Computed values

## gaseous GeEt2Cl2, name: dichlorodiethylgermane
binary-encounter-Bethe (BEB) theory on G0W0 levels//ωB97X-D3(BJ) results
remark: not checked against measurements
σ_ion (total, electron impact, 100 eV): 21.3 Å²
σ_ion (total, electron impact, 200 eV): 16.4 Å²
σ_ion (total, electron impact, 500 eV): 9.38 Å²
σ_ion (total, electron impact, 1000 eV): 5.62 Å²